Simulation summary

* MoSSe in P63mc, sheet, 1 layer: r2SCAN+rVV10 (remark: doubtful) ionization energy 5.48 eV
* InSb-I(110), 11.7 Å film: HSE06+D3(BJ) ionization energy 4.91 eV; vs experiment: ionisation energy 4.77 eV (single crystal, (110) face, photoelectric threshold)
* triclinic As2S3 in P-1, ultrathin sheet, 2 layers: PBE+D3(BJ) ionization energy 5.52 eV
* tetragonal ordered Mg0.2Zn0.8O(110) in I4/mmm, 8.5 Å film: B3LYP ionization energy 5.92 eV
* rhombohedral ordered SnS0.4Se0.6(11-20) in R-3m, 4.2 Å film: PBE ionization energy 4.85 eV
* monoclinic Pb7S6Se(100) in C2/m, 8.6 Å film: HSE06@PBE ionization energy 4.98 eV
* tetragonal HfO2(100), 7.2 Å film: PW91 ionization energy 5.89 eV
* monoclinic ordered Mg0.5Cd0.5Cl2 in P2/c, ultrathin sheet, 2 layers: PBE+D3(BJ) ionization energy 7.95 eV
* monoclinic ordered In0.75Ga0.25Se0.75S0.25 in Cm, ultrathin sheet, 2 layers: rev-vdW-DF2 (remark: doubtful) ionization energy 5.86 eV
* trigonal In2NAs(11-20) in P3m1, 7.7 Å film: PBEsol ionization energy 4.95 eV
* In2GaSb3Te9, ultrathin sheet: PBEsol (remark: doubtful) ionization energy 5.08 eV
* monoclinic Sc2GeHfO7(010) in Cm, 4.4 Å film: r²SCAN ionization energy 5.99 eV
* monoclinic Li3AlGa2S6 in C2, ultrathin sheet, 2 layers: LDA ionization energy 6.87 eV
* NaAgBi2Cl8, ultrathin sheet: PBEsol+D3(BJ) ionization energy 6.06 eV
* rock salt PbTe(110), 18.6 Å film: PW91 ionization energy 4.83 eV; vs experiment: PbTe (Fm-3m): ionisation energy 5 eV (photoemission threshold)
* orthorhombic ordered Sn0.25Si0.25Ge0.5(010) in Fmm2, 4.9 Å film, hydrogen-capped: PBEsol ionization energy 4.97 eV
* rhombohedral MnTiI6 in R3, ultrathin sheet, 1 layer: rev-vdW-DF2 ionization energy 5.66 eV
* rhombohedral ordered In0.5Ga0.5P0.5As0.5(11-20) in R3m, 8.1 Å film: HSE06 ionization energy 5.49 eV
* monoclinic Te8Se(100) in C2, 11.1 Å film: PBE ionization energy 4.75 eV
* monoclinic ZrSnS4 in P2/m, ultrathin sheet, 2 layers: revPBE ionization energy 6.48 eV
* tetragonal CuBiOTe(100) in P4/nmm, 8.1 Å film: PBE ionization energy 3.85 eV
* trigonal Si3CGe2(11-20) in P3m1, 3.6 Å film: LDA ionization energy 5.02 eV
* orthorhombic TiO2(010) in Pnma, 3.8 Å film: HSE06 ionization energy 8.91 eV; vs experiment: TiO2 (phase not stated): ionisation energy 7.3 eV
* 4H-SnS2, ultrathin sheet, 4 layers: HSEsol (remark: doubtful) ionization energy 7.22 eV; vs experiment: SnS2 (P-3m1): ionisation energy 6.44 eV (single crystal, 300 K, slight surface contamination, possible band bending, XPS)